Formula & Symmetry & System & Method & Remark & Lowest principal value of the saddle's elastic dipole less the ground state's orientation average (positive if it expands the crystal) [eV] & Middle principal value of the saddle's elastic dipole less the ground state's orientation average (positive if it expands the crystal) [eV] & Highest principal value of the saddle's elastic dipole less the ground state's orientation average (positive if it expands the crystal) [eV] \\
\hline
β-gallium oxide & C2/m, #12 & diffusion of the Zn$_\text{Ga}$-V$_\text{Ga}$ complex, path: the lowest for long-range travel along one line, charge -4 & r2SCAN meta-GGA & the pair may not be bound; a rival form or path lies close; not checked against measurements & -7.5 & 0.8 & 15.2 \\
alpha-quartz silica & P3$_2$21, #154 & Ga diffusing interstitially, path: the lowest for long-range travel along one line, charge +3 & HSE06 hybrid DFT & a rival form or path lies close; a loosely converged saddle; not checked against measurements & -5.3 & -3.1 & 2.2 \\